r2SCAN meta-GGA run on scheelite CaWO₄, -1.5% strain applied along the [001] axis finished: computed direct band gap = 4.478 eV
r2SCAN meta-GGA run on ZrTaFe₇ intermetallic in Cm finished: total magnetic moment per atom = 1.6 Bohr magnetons per atom
HSE06 hybrid DFT run on potassium selenide K₂Se₅ in C2/m, at 4 GPa finished: computed Eg = 1.3 eV
HSE06 hybrid DFT run on Pb₃ZnSTe₃ in R3m finished: computed direct band gap = 1.795 eV, directionally averaged hole effective mass (harmonic mean) = 0.645 m₀, median optical excitation energy = 4.299 eV
HSE06 hybrid DFT run on HgInPSe in R3m (remark: doubtful: it includes the strain energy of another functional's geometry) finished: enthalpy of formation = -0.3 eV per atom
GGA-PBEsol run on PbInAsSe in R3m (remark: without LO-TO splitting) finished: highest phonon wavenumber at q = 0 (without LO–TO splitting) = 199 cm^-1
BLYP run on TiNiSi-type TiPtGe, biaxial ε∥ = -2.25%, (001) plane (remark: doubtful: the average over energy may be far from the value at the Fermi level itself, and can even change the other way) finished: D(E) averaged from about 0.4 eV below to about 0.4 eV above EF = 0.473 states/eV per atom
AM05 run on TaW₇ intermetallic in C2/m finished: D(E) averaged from about 0.2 eV below to about 0.2 eV above EF = 0.382 states/eV per atom
HSE06 hybrid DFT run on 3R-YCuO₂, biaxial ε∥ = +2.4%, (101̄0) plane finished: cell volume per atom = 16 Å³/atom
mBJ run on Y₄SiO₈ in C2/m, at 3 GPa finished: computed Eg = 5.3 eV
TPSS run on Mg2ZrPbO6 in R3 finished: cell volume per atom = 12 Å³/atom
r2SCAN meta-GGA run on ordered AlZrTe₀.₅Se₀.₅ in P4mm, biaxial ε∥ = +2%, (110) plane finished: reflectance R at λ = 589 nm = 56.85 %, optical extinction coefficient at a wavelength of 589 nm = 3.357, n at 193 nm = 1.481, optical extinction coefficient at a wavelength of 193 nm = 2.333
r2SCAN+D4 run on AgBC₄As₄ in P4̄3m finished: strong optical absorption onset E_onset at 10 μm⁻¹ = 2.945 eV, reflectance R at λ = 589 nm = 17.83 %, n at 589 nm = 2.462, optical extinction coefficient at a wavelength of 589 nm = 0.000, n at 193 nm = 1.466, optical extinction coefficient at a wavelength of 193 nm = 0.473
vdW-DF2 run on Ti₄NO in I4₁md finished: D(E) averaged from about 0.4 eV below to about 0.4 eV above EF = 0.667 states/eV per atom
HSE06 hybrid DFT run on Zr₄ZnC₂Bi in P6̄m2, biaxial ε∥ = +2%, (101̄0) plane finished: D(E) averaged from about 0.2 eV below to about 0.2 eV above EF = 0.391 states/eV per atom
GGA-PBEsol run on Ag2AlGaSe4 in I-4, -0.8% biaxial strain in the (001) plane finished: directionally averaged hole effective mass (harmonic mean) = 0.222 m₀, E_strain = 0.574 meV/atom, ⟨σ∥⟩ (tension positive) = -0.458 GPa